According to r2SCAN+rVV10 on rev-vdW-DF2 geometries, an ordered monolayer of the thiol C11H24S (R-SH → RS* + ½ H2, R = undecyl) on adsorbate-free Ru(0001) surface (remark: this kind of calculation missed its lab check) has a packing density with the lowest energy per molecule (out of 3.97, 4.54 and 5.29) of 3.97 molecules/nm².
According to BEEF-vdW on rev-vdW-DF2 geometries, an ordered monolayer of the silanetriol C6H8O3Si (O-H* + R-Si(OH)3 → O-Si(OH)2R* + H2O, R = phenyl) on hydroxylated α-Al2O3(0001) surface with 15.3 bridging OH groups per nm² (remark: this kind of calculation missed its lab check; the silanes aren't cross-linked) has a packing density with the lowest energy per molecule (out of 3.41 and 5.11) of 3.41 molecules/nm².
According to r2SCAN+rVV10 on rev-vdW-DF2 geometries, an ordered monolayer of the thiol C6H6S (R-SH → RS* + H*, R = phenyl, H* on a surface anion) on pristine (001) facet of monoclinic-phase WO3 (remark: this kind of calculation missed its lab check; at one density or more, protons moved, so the layer isn't quite the equation's product) has a packing density with the lowest energy per molecule (out of 1.84 and 3.69) of 3.69 molecules/nm².
According to optB88-vdW on rev-vdW-DF2 geometries, an ordered monolayer of the thiol C12H10S (R-SH → RS* + H*, R = biphenyl-4-yl, H* on a surface anion) on adsorbate-free anatase TiO2(101) (remark: this kind of calculation missed its lab check; at one density or more, protons moved, so the layer isn't quite the equation's product) has a packing density with the lowest energy per molecule (out of 2.58, 3.45 and 5.17) of 2.58 molecules/nm².
At the rev-vdW-DF2 level, an ordered monolayer of the phosphonic acid C6H7O3P (R-PO(OH)2 → RPO3* + H2, R = phenyl) on adsorbate-free W(110) surface (remark: this kind of calculation missed its lab check) shows a packing density with the lowest energy per molecule (out of 3.54, 4.04 and 4.72) of 4.04 molecules/nm².
At the optB88-vdW on rev-vdW-DF2 geometries level, an ordered monolayer of the carboxylic acid C11H5F17O2 (R-COOH → RCOO* + H*, R = 1H,1H,2H,2H-perfluorodecyl, H* on a surface anion) on pristine (-111) facet of monoclinic-phase HfO2 (remark: this kind of calculation missed its lab check) shows a packing density with the lowest energy per molecule (out of 2.29 and 3.44) of 2.29 molecules/nm².
According to r2SCAN+rVV10 on rev-vdW-DF2 geometries, an ordered monolayer of the aminosilane C16H34F3NSi (O-H* + R-SiMe2(NMe2) → O-SiMe2R* + HNMe2, R = 12,12,12-trifluorododecyl) on α-SiO2(0001) (quartz) bearing 9.7 geminal Si-OH groups per nm² (remark: this kind of calculation missed its lab check) has a packing density with the lowest energy per molecule (out of 1.95, 2.44 and 3.25) of 1.95 molecules/nm².
At the optB88-vdW on rev-vdW-DF2 geometries level, an ordered monolayer of the amine C12H27N (R-NH2 → RNH2*, R = dodecyl) on pristine (-111) facet of monoclinic-phase ZrO2 (remark: this kind of calculation missed its lab check) shows a packing density with the lowest energy per molecule (out of 2.25 and 4.51) of 2.25 molecules/nm².
According to r2SCAN+rVV10 on rev-vdW-DF2 geometries, an ordered monolayer of the phosphonic acid C12H27O3P (R-PO(OH)2 → RPO3* + H2, R = dodecyl) on clean TiN(100) surface (remark: this kind of calculation missed its lab check) has a packing density with the lowest energy per molecule (out of 3.2, 3.74 and 4.48) of 3.20 molecules/nm².
At the BEEF-vdW on rev-vdW-DF2 geometries level, an ordered monolayer of the carboxylic acid C13H10O2 (R-COOH → RCOO* + H*, R = biphenyl-4-yl, H* on a surface anion) on clean Cu2O(111) surface (remark: this kind of calculation missed its lab check; a non-stoichiometric surface may be more stable; at one density or more, not every molecule is bonded to the surface; at one density or more, protons moved, so the layer isn't quite the equation's product; at one density or more, includes a rearrangement of the surface) shows a packing density with the lowest energy per molecule (out of 3.23 and 4.84) of 3.23 molecules/nm².
According to optB88-vdW on rev-vdW-DF2 geometries, an ordered monolayer of the thiol C6HF5S (R-SH → RS* + ½ H2, R = pentafluorophenyl) on adsorbate-free Au(111) surface (remark: this kind of calculation missed its lab check; without the metal adatoms that real thiolates bind; without the herringbone reconstruction) has a packing density with the lowest energy per molecule (out of 2.75, 3.43 and 3.92) of 3.43 molecules/nm².
At the rev-vdW-DF2 level, an ordered monolayer of the thiol C8H18S (R-SH → RS* + ½ H2, R = octyl) on adsorbate-free Mo(110) surface (remark: this kind of calculation missed its lab check) shows a packing density with the lowest energy per molecule (out of 3.58, 4.09 and 4.77) of 3.58 molecules/nm².